compound	symmetry	case	theory	remark	energy of formation [eV/atom]	experimental value
FeCoSi	Pnma, #62	-	PBEsol	-	-0.46	-
Fe3CoNi6	P21/m, #11	-	r²SCAN	-	-0.08	-
Li2ZnGeO4	Pmn21	-	MACE-MPA-0 (machine-learned potential)	-	-2.01	-
Lu2TlF7	Cmmm, #65	-	r²SCAN	-	-3.90	-
CsNa2TaSe2S2	Fmm2, #42	-	MACE-MPA-0 (machine-learned potential)	-	-1.15	-
Sn3S4Se2	C2/m, #12	sheet, 1 layer thick	LDA	doubtful: it includes the strain energy of another functional's geometry	-0.42	-
NbMo2Se6	Cm, #8	-	r2SCAN+D3(BJ)-ATM	-	-0.83	-
In2ZrBr6	R-3, #148	-	optB88-vdW	-	-1.57	-
KSrBr3	R-3, #148	-	MACE-MPA-0 (machine-learned potential)	-	-2.14	-
AlZrTaO6	P42nm, #102	-	MS0	doubtful: it includes the strain energy of another functional's geometry	-3.24	-
CrBr2	P42/mnm	-	PET-OMat-S+D3(BJ) (machine-learned potential)	-	-0.89	CrBr2 (monoclinic, C2/m): formation enthalpy -72.2 kcal/mol (298 K)
CaAu2GaAl	P4/nmm, #129	-	MACE-MPA-0 (machine-learned potential)	-	-0.61	-